DFT results

tetragonal CuFeGa2Rh4 (P4/mmm) / PBEsol+SOC / magnetic moment 0.57 μ_B/atom
orthorhombic ordered Hf0.25Ti0.75Ge (Pmmm), under +1.12% shear between [100] and [010] / DFT-LDA / N(E) within ~0.2 eV of EF 0.547 states/eV per atom / strain energy per atom 0.224 meV/atom / shear component of the stress tensor 0.395 GPa